Simulation summary

harmonic transition-state theory on rev-vdW-DF2 gives the reaction Ni(Cp)* → Ni(cyclo[CCHCHCHCH])* + H* on Al/Ni-terminated NiAl(110) (remark: this method missed its lab check on barriers) a log10 of the forward rate constant in s⁻¹ (200 °C) of -6.2, a log10 of the forward rate constant in s⁻¹ (300 °C) of -2.9, a log10 of the forward rate constant in s⁻¹ (400 °C) of -0.6 and a log10 of the backward rate constant in s⁻¹ (300 °C, per site at unit coverages) of 5.7.
harmonic transition-state theory on r2SCAN+rVV10//rev-vdW-DF2 gives the reaction H2* + F* → HF* + H* on Si-terminated MnP-type RhSi(011) (axes b < a < c) (remark: the same calculation in rev-vdW-DF2 missed its lab check on barriers; a lower path, on which other bonds change too, may exist) a log10 of the forward rate constant in s⁻¹ (200 °C, per site at unit coverages) of -6.5, a log10 of the forward rate constant in s⁻¹ (300 °C, per site at unit coverages) of -3.7, a log10 of the forward rate constant in s⁻¹ (400 °C, per site at unit coverages) of -1.8 and a log10 of the backward rate constant in s⁻¹ (300 °C, per site at unit coverages) of 7.8.
harmonic transition-state theory on optB88-vdW//rev-vdW-DF2 gives surface decomposition of HCO* to CO* + H* on the Al termination of Al3Ta(110) (remark: the same calculation in rev-vdW-DF2 missed its lab check on barriers) a log10 of the forward rate constant in s⁻¹ (200 °C) of 2.8, a log10 of the forward rate constant in s⁻¹ (300 °C) of 4.7, a log10 of the forward rate constant in s⁻¹ (400 °C) of 6.0 and a log10 of the backward rate constant in s⁻¹ (300 °C, per site at unit coverages) of 6.0.
harmonic transition-state theory on r2SCAN+rVV10//rev-vdW-DF2 predicts that CH3NH* → CH3* + NH* on Al/Co-terminated CoAl(110) (remark: the same calculation in rev-vdW-DF2 missed its lab check on barriers; the slab's lower magnetic state isn't used) has a log10 of the forward rate constant in s⁻¹ (200 °C) of -0.4, a log10 of the forward rate constant in s⁻¹ (300 °C) of 1.9, a log10 of the forward rate constant in s⁻¹ (400 °C) of 3.6 and a log10 of the backward rate constant in s⁻¹ (300 °C, per site at unit coverages) of -6.1.
harmonic transition-state theory on optB88-vdW//rev-vdW-DF2 gives the surface reaction CHOH_ads → COH_ads + H_ads on single-crystal Cu(111) (remark: the same calculation in rev-vdW-DF2 missed its lab check on barriers) a log10 of the forward rate constant in s⁻¹ (200 °C) of 5.5, a log10 of the forward rate constant in s⁻¹ (300 °C) of 6.8, a log10 of the forward rate constant in s⁻¹ (400 °C) of 7.8 and a log10 of the backward rate constant in s⁻¹ (300 °C, per site at unit coverages) of 7.9.
harmonic transition-state theory on r2SCAN+rVV10//rev-vdW-DF2 gives the reaction MoCp(CO)2(NO)* → MoCp(CO)(NO)* + CO* on Mo(111) (remark: the same calculation in rev-vdW-DF2 missed its lab check on barriers; it probably has a faster way to split) a log10 of the forward rate constant in s⁻¹ (200 °C) of 11.8, a log10 of the forward rate constant in s⁻¹ (300 °C) of 12.0, a log10 of the forward rate constant in s⁻¹ (400 °C) of 12.2, a log10 of the backward rate constant in s⁻¹ (300 °C, per site at unit coverages) of 10.0 and a log10 of the reaction probability per collision from the gas (300 °C) of 0.0.
harmonic transition-state theory on r2SCAN+rVV10//rev-vdW-DF2 gives the fragmentation of Rh(211)-bound BH2OC(CF3)(CHC(CF3)(O)) into BH2 and hexafluoroacetylacetonate (hfac) adsorbates (hfac: hexafluoroacetylacetonate) (remark: the same calculation in rev-vdW-DF2 missed its lab check on barriers; the slab's lower magnetic state isn't used) a log10 of the forward rate constant in s⁻¹ (200 °C) of -1.4, a log10 of the forward rate constant in s⁻¹ (300 °C) of 1.1, a log10 of the forward rate constant in s⁻¹ (400 °C) of 2.9, a log10 of the backward rate constant in s⁻¹ (300 °C, per site at unit coverages) of 1.1 and a log10 of the reaction probability per collision from the gas (300 °C) of 0.0.
harmonic transition-state theory on rev-vdW-DF2 gives the reaction Rh(acac)3* → Rh(acac)2* + acac* on Al/Rh-terminated RhAl(110) (acac: acetylacetonate) (remark: this method missed its lab check on barriers; DFT didn't follow the whole path) a log10 of the forward rate constant in s⁻¹ (200 °C) of 6.5, a log10 of the forward rate constant in s⁻¹ (300 °C) of 7.7, a log10 of the forward rate constant in s⁻¹ (400 °C) of 8.4, a log10 of the backward rate constant in s⁻¹ (300 °C, per site at unit coverages) of -12.6 and a log10 of the reaction probability per collision from the gas (300 °C) of -3.9.
harmonic transition-state theory on RPBE//rev-vdW-DF2 predicts that C6* (ring) → C6* (chain) on RuAl(100) (Al-terminated) (chain-C6: a chain of bare carbon atoms, ring-C6: a ring of bare carbon atoms) has a log10 of the forward rate constant in s⁻¹ (200 °C) of 11.2, a log10 of the forward rate constant in s⁻¹ (300 °C) of 11.6, a log10 of the forward rate constant in s⁻¹ (400 °C) of 11.8 and a log10 of the backward rate constant in s⁻¹ (300 °C) of -7.8.
harmonic transition-state theory on RPBE//rev-vdW-DF2 gives the reaction SiH3Cl* → SiH3* + Cl* on Mo/Si-terminated tetragonal MoSi2(110) (remark: it probably has a faster way to split) a log10 of the forward rate constant in s⁻¹ (200 °C) of 11.4, a log10 of the forward rate constant in s⁻¹ (300 °C) of 11.6, a log10 of the forward rate constant in s⁻¹ (400 °C) of 11.8, a log10 of the backward rate constant in s⁻¹ (300 °C, per site at unit coverages) of 9.7 and a log10 of the reaction probability per collision from the gas (300 °C) of 0.0.
harmonic transition-state theory on RPBE//rev-vdW-DF2 predicts that scission of CH3N(CH)CHCHN(CH2)CH2* into CH3N(C)CHCHN(CH2)CH2* and H* on the (100) face of the δ phase of Ni2Si terminated by Ni (axes b < a < c) has a log10 of the forward rate constant in s⁻¹ (200 °C) of 3.0, a log10 of the forward rate constant in s⁻¹ (300 °C) of 4.8, a log10 of the forward rate constant in s⁻¹ (400 °C) of 6.1 and a log10 of the backward rate constant in s⁻¹ (300 °C, per site at unit coverages) of 6.1.
harmonic transition-state theory on r2SCAN+rVV10//rev-vdW-DF2 predicts that Ti(NH2)Br4(a) → Ti(NH)Br4(a) + H(a) on TiN(100)-N/Ti (remark: the same calculation in rev-vdW-DF2 missed its lab check on barriers) has a log10 of the forward rate constant in s⁻¹ (200 °C) of 0.3, a log10 of the forward rate constant in s⁻¹ (300 °C) of 2.5, a log10 of the forward rate constant in s⁻¹ (400 °C) of 4.0 and a log10 of the backward rate constant in s⁻¹ (300 °C, per site at unit coverages) of 6.7.
harmonic transition-state theory on rev-vdW-DF2 gives breakdown of CFCO already adsorbed on ruthenium (0001) into CF* and CO* (remark: this method missed its lab check on barriers) a log10 of the forward rate constant in s⁻¹ (200 °C) of 10.7, a log10 of the forward rate constant in s⁻¹ (300 °C) of 11.2, a log10 of the forward rate constant in s⁻¹ (400 °C) of 11.5 and a log10 of the backward rate constant in s⁻¹ (300 °C, per site at unit coverages) of -1.0.
harmonic transition-state theory on optB88-vdW//rev-vdW-DF2 gives the reaction SiOC(CH3)(CHC(CH3)(O))* → acac* + Si* on Si-terminated CoSi2(111) (acac: acetylacetonate) (remark: the same calculation in rev-vdW-DF2 missed its lab check on barriers) a log10 of the forward rate constant in s⁻¹ (200 °C) of 5.9, a log10 of the forward rate constant in s⁻¹ (300 °C) of 7.3, a log10 of the forward rate constant in s⁻¹ (400 °C) of 8.2 and a log10 of the backward rate constant in s⁻¹ (300 °C, per site at unit coverages) of 7.8.
harmonic transition-state theory on RPBE//rev-vdW-DF2 gives the surface step Ir(CH2CHCH2)3* + O* → Ir(CH2CHCH2)2* + CH2CH(CH2)O* on the (111) face of iridium (remark: only an estimate, as no saddle converged) a log10 of the forward rate constant in s⁻¹ (200 °C, per site at unit coverages) of 6.7, a log10 of the forward rate constant in s⁻¹ (300 °C, per site at unit coverages) of 7.6, a log10 of the forward rate constant in s⁻¹ (400 °C, per site at unit coverages) of 8.3 and a log10 of the backward rate constant in s⁻¹ (300 °C, per site at unit coverages) of -7.1.
harmonic transition-state theory on rev-vdW-DF2 predicts that the reaction Ta(N(CH3)2)3(NH2)* → Ta(N(CH3)2)3* + NH2* on N-terminated ε-TaN(10-11) (remark: this method missed its lab check on barriers; a much lower path may exist) has a log10 of the forward rate constant in s⁻¹ (200 °C) of 2.0, a log10 of the forward rate constant in s⁻¹ (300 °C) of 4.3, a log10 of the forward rate constant in s⁻¹ (400 °C) of 5.9 and a log10 of the backward rate constant in s⁻¹ (300 °C, per site at unit coverages) of -2.4.
harmonic transition-state theory on rev-vdW-DF2 gives the reaction SiCl3CH2CHCH2* → SiCl2CH2CHCH2* + Cl* on Si-terminated IrSi(011) (axes b < a < c) (remark: this method missed its lab check on barriers) a log10 of the forward rate constant in s⁻¹ (200 °C) of 3.6, a log10 of the forward rate constant in s⁻¹ (300 °C) of 5.1, a log10 of the forward rate constant in s⁻¹ (400 °C) of 6.1, a log10 of the backward rate constant in s⁻¹ (300 °C, per site at unit coverages) of -8.5 and a log10 of the reaction probability per collision from the gas (300 °C) of -3.1.
harmonic transition-state theory on rev-vdW-DF2 predicts that the reaction Ti(N(CH3)2)3(Cp)* → Ti(cyclo[CCHCHCHCH])(N(CH3)2)3* + H* on Si-terminated C49-TiSi2(021) (axes a < c < b) (remark: this method missed its lab check on barriers) has a log10 of the forward rate constant in s⁻¹ (200 °C) of 5.5, a log10 of the forward rate constant in s⁻¹ (300 °C) of 6.8, a log10 of the forward rate constant in s⁻¹ (400 °C) of 7.7, a log10 of the backward rate constant in s⁻¹ (300 °C, per site at unit coverages) of 3.2 and a log10 of the reaction probability per collision from the gas (300 °C) of -4.0.
harmonic transition-state theory on optB88-vdW//rev-vdW-DF2 gives the reaction SiCl2I* → SiClI* + Cl* on Si-terminated TaSi2(10-12) (remark: the same calculation in rev-vdW-DF2 missed its lab check on barriers) a log10 of the forward rate constant in s⁻¹ (200 °C) of 9.7, a log10 of the forward rate constant in s⁻¹ (300 °C) of 10.2, a log10 of the forward rate constant in s⁻¹ (400 °C) of 10.5 and a log10 of the backward rate constant in s⁻¹ (300 °C, per site at unit coverages) of 9.7.
harmonic transition-state theory on rev-vdW-DF2 predicts that SiHCl3* → SiHCl2* + Cl* on Ru/Si-terminated RuSi(110) with the CsCl structure (remark: this method missed its lab check on barriers; it probably has a faster way to split; DFT didn't follow the whole path) has a log10 of the forward rate constant in s⁻¹ (200 °C) of 5.8, a log10 of the forward rate constant in s⁻¹ (300 °C) of 6.9, a log10 of the forward rate constant in s⁻¹ (400 °C) of 7.7, a log10 of the backward rate constant in s⁻¹ (300 °C, per site at unit coverages) of -2.4 and a log10 of the reaction probability per collision from the gas (300 °C) of -6.1.
harmonic transition-state theory on r2SCAN+rVV10//rev-vdW-DF2 gives breakdown of CCCHCH(O)O already adsorbed on tungsten (110) into CHCC* and HCOO* (remark: the same calculation in rev-vdW-DF2 missed its lab check on barriers) a log10 of the forward rate constant in s⁻¹ (200 °C) of -0.9, a log10 of the forward rate constant in s⁻¹ (300 °C) of 1.7, a log10 of the forward rate constant in s⁻¹ (400 °C) of 3.6 and a log10 of the backward rate constant in s⁻¹ (300 °C, per site at unit coverages) of 0.8.
harmonic transition-state theory on rev-vdW-DF2 predicts that Me-amd ligand loss from AlH(Me-amd)* to give AlH* and Me-amd* on Al3Sc(111) with Al/Sc termination (Me-amd: N,N'-dimethylacetamidinate) (remark: this method missed its lab check on barriers; DFT didn't follow the whole path) has a log10 of the forward rate constant in s⁻¹ (200 °C) of 5.3, a log10 of the forward rate constant in s⁻¹ (300 °C) of 6.3, a log10 of the forward rate constant in s⁻¹ (400 °C) of 7.0 and a log10 of the backward rate constant in s⁻¹ (300 °C, per site at unit coverages) of 9.7.
harmonic transition-state theory on RPBE//rev-vdW-DF2 predicts that the surface step CH2NC(CH3)NC* + O* → CHNC(CH3)NC* + OH* on the (0001) face of cobalt has a log10 of the forward rate constant in s⁻¹ (200 °C, per site at unit coverages) of 3.3, a log10 of the forward rate constant in s⁻¹ (300 °C, per site at unit coverages) of 5.0, a log10 of the forward rate constant in s⁻¹ (400 °C, per site at unit coverages) of 6.3 and a log10 of the backward rate constant in s⁻¹ (300 °C, per site at unit coverages) of 4.6.
harmonic transition-state theory on optB88-vdW//rev-vdW-DF2 gives the reaction C2H2* → 2 CH* on Hf/N-terminated HfN(100) (remark: the same calculation in rev-vdW-DF2 missed its lab check on barriers; the program warned about an electronic state) a log10 of the forward rate constant in s⁻¹ (200 °C) of -15.3, a log10 of the forward rate constant in s⁻¹ (300 °C) of -10.5, a log10 of the forward rate constant in s⁻¹ (400 °C) of -7.0, a log10 of the backward rate constant in s⁻¹ (300 °C, per site at unit coverages) of 4.6 and a log10 of the reaction probability per collision from the gas (300 °C) of -9.8.